Within r²SCAN+rVV10, Ba5SrAs4 (Immm) is found to have an interband transition threshold of 0.99 eV, a solar absorptance of an opaque sample of 70 %, a T_lum (film thickness 10 nm) of 47 %, a bandwidth of hyperbolic dispersion of 0.00 eV and an average interband ε₂ between 800 and 2500 nm of 1.1.

C10H14Br2ClN (P-1) was studied in r²SCAN+rVV10, where its energy spacing of the two uppermost valence bands equals 0.03 eV.

NiCu (R-3m) was studied in r2SCAN, where its Ni 3d electron count per atom (filled states) equals 8.8, its centre of gravity of the occupied Ni 3d states with respect to the Fermi energy equals -2.16 eV, its Cu 3d electron count per atom (filled states) equals 9.8 and its centre of gravity of the occupied Cu 3d states with respect to the Fermi energy equals -3.06 eV.

CaMg4Ag (Pmma) was studied in r2SCAN, where its volume-normalised absorption cross-section of a small spherical particle in water over 400–700 nm equals 14 μm²/μm³ and its volume-normalised absorption cross-section of a small spherical particle in water over 700–1350 nm equals 3.7 μm²/μm³.

RbSnP2S7 (C2) was studied in r²SCAN+rVV10, where its P–S nearest-neighbor distance equals 2.01 angstrom, its Sn–S nearest-neighbor distance equals 2.67 angstrom and its Rb–S nearest-neighbor distance equals 3.46 angstrom.

Within r2SCAN, YV4Fe8 (I4/mmm) is found to have an Y-site V_zz of -0.05 ×10²¹ V/m², a quadrupole asymmetry parameter for yttrium of 0.00, a V-site V_zz of 2.98 ×10²¹ V/m², a quadrupole asymmetry parameter for vanadium of 0.64, a magnitude of C_Q(V) of 3.74 MHz and a highest ν_NQR(V) of 0.768 MHz.

NaEuGa4 (P-6m2) was studied in r2SCAN, where its resistivity × MFP, worst axis equals 26.6 ×10⁻¹⁶ Ω m².

LaCuIn5 (P4/mmm) was studied in r2SCAN, where its La-site V_zz equals 1.12 ×10²¹ V/m², its quadrupole asymmetry parameter for lanthanum equals 0.00, its magnitude of C_Q(La) equals 5.59 MHz, its highest ν_NQR(La) equals 1.20 MHz, its Cu-site V_zz equals -0.55 ×10²¹ V/m² and its quadrupole asymmetry parameter for copper equals 0.00.

Within r2SCAN, HfZrIrCu (F-43m) is found to have a Hf 5d electron count per atom (filled states) of 3.0, a centre of gravity of the occupied Hf 5d states with respect to the Fermi energy of -2.95 eV, a Zr 4d electron count per atom (filled states) of 3.1, a centre of gravity of the occupied Zr 4d states with respect to the Fermi energy of -2.83 eV, an Ir 5d electron count per atom (filled states) of 7.9 and a centre of gravity of the occupied Ir 5d states with respect to the Fermi energy of -3.59 eV.

Ca2RhZn (P21/m) was studied in r2SCAN, where its 44 component of the elastic stiffness tensor in Voigt notation equals 27.8 GPa, its 55 component of the elastic stiffness tensor in Voigt notation equals 22.4 GPa, its 66 component of the elastic stiffness tensor in Voigt notation equals 27.1 GPa, its 15 component of the elastic stiffness tensor in Voigt notation equals 2.8 GPa, its 25 component of the elastic stiffness tensor in Voigt notation equals 0.3 GPa and its 35 component of the elastic stiffness tensor in Voigt notation equals -4.8 GPa.

Ir3B2 (Fdd2) was studied in r2SCAN, where its 44 component of the elastic stiffness tensor in Voigt notation equals 196 GPa, its 55 component of the elastic stiffness tensor in Voigt notation equals 40.2 GPa and its 66 component of the elastic stiffness tensor in Voigt notation equals 47.6 GPa.

Within r2SCAN, ScV5Ge5 (C2/m) is found to have a V–Ge nearest-neighbor distance of 2.45 angstrom, a shortest Ge–Ge bond length of 2.49 angstrom and a Sc–Ge nearest-neighbor distance of 2.65 angstrom.